First-principles data

RhCoSc2 in Fm-3m, No. 225 was studied in r2SCAN meta-GGA, where its CIELAB lightness L* equals 76, its CIELAB a* equals 5, its b* value equals 7 and its C* (CIELAB color) equals 8.
Within r2SCAN meta-GGA, C36 Laves phase Ni2Mg is found to have a CIELAB lightness L* of 83, a CIELAB a* of 0.00, a b* value of 6 and a C* (CIELAB color) of 6.
Sr2Pd2Al3 in C2/m was studied in r2SCAN meta-GGA, where its CIELAB lightness L* equals 74, its CIELAB a* equals 4, its b* value equals 3 and its C* (CIELAB color) equals 5.
Pd3Mg2Sr in P6/mmm, No. 191 was studied in r2SCAN meta-GGA, where its CIELAB lightness L* equals 81, its CIELAB a* equals 8, its b* value equals 3 and its C* (CIELAB color) equals 8.
MgPd2Cu in Fm-3m was studied in r2SCAN meta-GGA, where its CIELAB lightness L* equals 82, its CIELAB a* equals 2, its b* value equals 6 and its C* (CIELAB color) equals 6.
YMg2Sb2 in P-3m1 was studied in r2SCAN+rVV10, where its CIELAB lightness L* equals 67, its CIELAB a* equals -7, its b* value equals 2 and its C* (CIELAB color) equals 7.
ordered Ta2.5Nb2.5Mo in C2/m, No. 12 was studied in r2SCAN meta-GGA, where its CIELAB lightness L* equals 77, its CIELAB a* equals 2, its b* value equals -1 and its C* (CIELAB color) equals 2.
Zn2GaAl2 in C2/m was studied in r2SCAN meta-GGA, where its CIELAB lightness L* equals 95, its CIELAB a* equals 0.00, its b* value equals 0.00 and its C* (CIELAB color) equals 1.
Within r2SCAN meta-GGA, Al3Cu2CoZrHf2 in Amm2, No. 38 is found to have a CIELAB lightness L* of 76, a CIELAB a* of 1, a b* value of 1 and a C* (CIELAB color) of 1.
Ca5MgGa4 in P4/mmm was studied in r2SCAN meta-GGA, where its CIELAB lightness L* equals 82, its CIELAB a* equals 3, its b* value equals 4 and its C* (CIELAB color) equals 5.
ZnMgCa in P4/nmm, No. 129 was studied in r2SCAN meta-GGA, where its CIELAB lightness L* equals 90, its CIELAB a* equals -1, its b* value equals 8 and its C* (CIELAB color) equals 9.
Within r2SCAN meta-GGA, Y3AgN in Imma is found to have a CIELAB lightness L* of 68, a CIELAB a* of 0.00, a b* value of -1 and a C* (CIELAB color) of 1.
Within r2SCAN meta-GGA, Sn2Zn2Au4Ca3 in P-3m1, No. 164 is found to have a CIELAB lightness L* of 82, a CIELAB a* of 2, a b* value of 7 and a C* (CIELAB color) of 7.
ZnPt2 in C2/m, No. 12 was studied in r2SCAN meta-GGA, where its CIELAB lightness L* equals 81, its CIELAB a* equals -1, its b* value equals 0.00 and its C* (CIELAB color) equals 1.
Within r2SCAN meta-GGA, Sn3In3Y2 in Pmmm, No. 47 is found to have a CIELAB lightness L* of 88, a CIELAB a* of -1, a b* value of 2 and a C* (CIELAB color) of 3.
Within r2SCAN meta-GGA, Co5NbTi4 in P4/mmm, No. 123 is found to have a CIELAB lightness L* of 75, a CIELAB a* of 2, a b* value of -4 and a C* (CIELAB color) of 4.
Within r2SCAN meta-GGA, CaSc2Pd3 in P4/mmm is found to have a CIELAB lightness L* of 75, a CIELAB a* of 5, a b* value of 12 and a C* (CIELAB color) of 13.
Within r2SCAN meta-GGA, ZnPt3 in I4/mmm, No. 139 is found to have a CIELAB lightness L* of 87, a CIELAB a* of -2, a b* value of 5 and a C* (CIELAB color) of 5.
SrPd6Ge4 in P-6m2 was studied in r2SCAN meta-GGA, where its CIELAB lightness L* equals 76, its CIELAB a* equals -2, its b* value equals 1 and its C* (CIELAB color) equals 2.
GaAuSc2 in Fm-3m, No. 225 was studied in r2SCAN meta-GGA, where its CIELAB lightness L* equals 71, its CIELAB a* equals -2, its b* value equals -2 and its C* (CIELAB color) equals 3.
Within r2SCAN meta-GGA, Pt3Ge in Imma, No. 74 is found to have a CIELAB lightness L* of 82, a CIELAB a* of -1, a b* value of 2 and a C* (CIELAB color) of 3.
Within r2SCAN meta-GGA, InHf4C2Se in P-6m2, No. 187 is found to have a CIELAB lightness L* of 75, a CIELAB a* of -2, a b* value of 5 and a C* (CIELAB color) of 5.
Within r2SCAN meta-GGA, Ti4AuC3 in P63/mmc is found to have a CIELAB lightness L* of 74, a CIELAB a* of 8, a b* value of 0.00 and a C* (CIELAB color) of 8.
Within r2SCAN meta-GGA, Co2Mn in P-3m1, No. 164 is found to have a CIELAB lightness L* of 79, a CIELAB a* of 0.00, a b* value of 1 and a C* (CIELAB color) of 1.
Zn4CoZr5 in P4/mmm, No. 123 was studied in r2SCAN meta-GGA, where its CIELAB lightness L* equals 78, its CIELAB a* equals 0.00, its b* value equals 3 and its C* (CIELAB color) equals 3.
Within r2SCAN meta-GGA, Al5RhCr in P4/mmm, No. 123 is found to have a CIELAB lightness L* of 77, a CIELAB a* of -1, a b* value of 4 and a C* (CIELAB color) of 4.
Within r2SCAN meta-GGA, Zn3Co3Mn2 in Pmmm, No. 47 is found to have a CIELAB lightness L* of 80, a CIELAB a* of 2, a b* value of 4 and a C* (CIELAB color) of 4.
Within r2SCAN meta-GGA, Ta2Nb3W2 in C2/m is found to have a CIELAB lightness L* of 79, a CIELAB a* of 1, a b* value of 1 and a C* (CIELAB color) of 2.
InLa3O3 in C2/m, No. 12 was studied in r2SCAN meta-GGA, where its CIELAB lightness L* equals 65, its CIELAB a* equals 6, its b* value equals 3 and its C* (CIELAB color) equals 7.
Within r2SCAN meta-GGA, Ga3ZnMg4 in P4/mmm, No. 123 is found to have a CIELAB lightness L* of 91, a CIELAB a* of 13, a b* value of 12 and a C* (CIELAB color) of 17.
Within r2SCAN meta-GGA, Sc2NS in P6_3/mmc, No. 194 is found to have a CIELAB lightness L* of 63, a CIELAB a* of -4, a b* value of 7 and a C* (CIELAB color) of 9.
Zn4AuNb in P6/mmm, No. 191 was studied in r2SCAN meta-GGA, where its CIELAB lightness L* equals 73, its CIELAB a* equals -1, its b* value equals 10 and its C* (CIELAB color) equals 10.